crystal, space group, system, functional, remark, Zr-91 spin-dipolar hyperfine constant A_dip (A∥ = A_iso + 2A_dip) [MHz]
monoclinic ZrO2, P21/c, "Hf on Zr's site next to La on Zr's site, charge 0, spin 1/2, about C1 symmetry, nucleus: Zr with 7 O at 2.04 to 2.25 Å, 3.19 Å from the atom with the most spin", DFT-HSE06, "a lower, rearranged state exists; the isotropic part lacks core polarization", 0.16
zircon-type ZrSiO4, -, "V_O-V_O, charge -3, spin 1/2, about C1 symmetry, nucleus: Zr with 6 O at 2.20 to 2.68 Å and 1 Zr at 3.09 Å, with the most spin", DD-PBE0 on HSE06 geometries, "hardly checked against measurements for such a metal; the orbital term is left out, and may be large; the isotropic part lacks core polarization", 15.0